DFT-PBEsol run on Pb2Se2VO8Cl (P21), +2.25% shear strain between [010] and [100] (remark: doubtful) finished: CBM effective mass = 2.07 m_e
PET-OMat-S (machine-learned potential) run on Hf2Ta3C5 (R-3m), [1-100] axis strained uniaxially by +0.5% finished: volume per atom = 11.7 A^3/atom
HSE06@PBE run on ordered Mo0.5W0.5Te2 (P-3m1) finished: calculated band-gap energy = 1.13 eV
DFT-PBEsol run on sodium lanthanum titanate (NaLaTi2O6) (P4/mmm) finished: volume per atom = 11.6 A^3/atom